U2Ni2Sn in P4/mbm, Co substituting for Ni, 12.5% Co by PBEsol -> density of states within about 0.4 eV of the Fermi level 1.890 states/eV per atom, spin polarisation near the Fermi level 27.36 %, net spin moment of the cell 5.847 μB, largest spin moment on one atom 0.631 μB
VNi6Si in P4/mmm, Pt substituting for Ni (next to 8 Ni and 4 Si), 8.33% Pt by HSE12s (remark: doubtful: the average over energy may be far from the value at the Fermi level itself, and can even change the other way) -> density of states within about 0.4 eV of the Fermi level 0.488 states/eV per atom
BaPt2Sb2 (barium platinum antimonide) in C2/m, neutral Pt vacancy (next to 1 Pt and 4 Sb), 40-atom supercell by PBEsol -> density of states within about 0.4 eV of the Fermi level 0.491 states/eV per atom
intermetallic Fe2Pt2Ni3 in C2/m by r²SCAN -> density of states within about 0.4 eV of the Fermi level 0.913 states/eV per atom, spin polarisation near the Fermi level -66.47 %, largest spin moment on one atom 3.019 μB